Within r2SCAN, orthorhombic AgMg₂InSe₄ in Pmn2₁ is found to have a volumetric mass density of 4.49 g/cm^3, a signed distance to the hull of all other phases (positive above) of 7 meV/atom and an E_coh of 3.35 eV atom⁻¹.
Within r2SCAN, W3B2 in Fddd is found to have a volumetric mass density of 15.97 g/cm^3, a signed distance to the hull of all other phases (positive above) of 39 meV/atom, an E_coh of 7.53 eV atom⁻¹ and a Fermi-level density of states of 0.25 per eV per atom.
monoclinic Cd₂Ge₂SbAs₃ in C2 was studied in r2SCAN+rVV10, where its volumetric mass density equals 5.64 g/cm^3, its signed distance to the hull of all other phases (positive above) equals 27 meV/atom and its E_coh equals 2.93 eV atom⁻¹.
InNb3O9 in P21/c was studied in r2SCAN, where its volumetric mass density equals 5.29 g/cm^3, its signed distance to the hull of all other phases (positive above) equals 89 meV/atom and its E_coh equals 6.26 eV atom⁻¹.